Computed values

According to DD-r²SCAN, a missing Hf atom in m-hafnium dioxide (μ_tot(q = -2) = 0 μB, μ_tot(q = -3) = 1 μB, q = -2 in a metastable atomic configuration) (remark: one charge is never the lowest (negative U)) has a mass-weighted lattice relaxation ΔQ between the -2 and -3 charge states of 6.43 amu^½ Å and a maximum displacement of any atom between the q = -2 and q = -3 geometries of 0.96 Å.